Ca3O4Sn (No. 11); DFT (r2SCAN); formation energy -2.67 eV/atom
TiMn3RuP4 (P21/m); r2SCAN+rVV10; formation energy -0.73 eV/atom
SSeZr (No. 156); r2SCANh; formation energy -1.73 eV/atom
B2C2Ti3 (No. 166); DFT (r2SCAN); formation energy -1.03 eV/atom
B2O3 (Cmcm), no spin; r2SCAN+rVV10; formation energy -2.54 eV/atom [experiment: B2O3 (phase not stated): formation enthalpy -1271.9 kJ/mol (single crystal, 298.15 K, fluorine combustion calorimetry)]
B4Co8FeIr3 (No. 6); DFT (r2SCAN); formation energy -0.14 eV/atom
O7Sr3Zr2 (No. 139); r2SCANh; formation energy -3.47 eV/atom
YCuAlP (R3m); r2SCAN+rVV10; formation energy -0.79 eV/atom